Calculated properties

| Crystal | Space group | Case | Theory | Remark | Result | lab value |
|---|---|---|---|---|---|---|
| tetragonal LaOBr | P4/nmm, #129 | - | r²SCAN | - | highest phonon frequency 528 cm-1; highest longitudinal phonon frequency at gamma 528 cm-1; mean phonon frequency 200 cm-1; Debye temperature of the mean phonon frequency 384 K; widest phonon gap 65 cm-1; zero point energy 37.2 meV/atom | - |
| monoclinic MnB2S4O16 | P21/c, #14 | - | r2SCAN+U | - | mean phonon frequency (Mn) 173 cm-1; mean phonon frequency (B) 828 cm-1; mean phonon frequency (S) 692 cm-1; mean phonon frequency (O) 546 cm-1 | - |
| KCd(NO2)3 | R3 | electrons | HSE06 + SOC | The electrons are so heavy that they may hop rather than move in bands, which the calculation assumes | highest power factor over relaxation time (300 K) 5.6 ×10¹⁰ W/(m K² s); highest power factor over relaxation time (600 K) 4.3 ×10¹⁰ W/(m K² s); highest power factor over relaxation time (900 K) 3.6 ×10¹⁰ W/(m K² s) | - |
| monoclinic KGaCr2O8 | C2/m, #12 | - | r²SCAN | - | isochoric specific heat at 298 K 0.637 J/(g K) | - |
| tetragonal Cu2MgSnTe4 | I-4, #82 | - | r2SCAN + SOC | The undoped crystal's own electrons and holes change the coefficient by 10 μV/K or more up to 10¹⁹ per cm³ at 300 K, up to 10²⁰ at 600 K and up to 10²⁰ at 900 K, and the second set's often at heavier doping and lower temperature too. Those values, of which some even have their sign reversed, hang on the gap, and on giving electrons and holes the same relaxation time. r2SCAN usually makes a gap too narrow. HSE06 gives these bands a gap of 0.54 eV | undoped Seebeck coefficient (300 K) -83 μV/K; undoped Seebeck coefficient (600 K) -60 μV/K; undoped Seebeck coefficient (900 K) -41 μV/K | - |
| orthorhombic BaSr2RhO5 | Immm, #71 | - | r²SCAN | - | mean phonon frequency 275 cm-1; Debye temperature of the mean phonon frequency 528 K; widest phonon gap 41 cm-1; zero point energy 51.1 meV/atom; isochoric specific heat at 298 K 0.382 J/(g K) | - |
| SrAlB3O7 | Cmme | at 300 K | r²SCAN | - | frequency below which heat is carried (50%) 96 cm-1; frequency below which heat is carried (90%) 436 cm-1 | - |
| CaC2-III | C2/m | - | r²SCAN | - | energy of formation -0.14 eV per atom | CaC2 (α): formation enthalpy -59.02 kJ/mol (298 K) |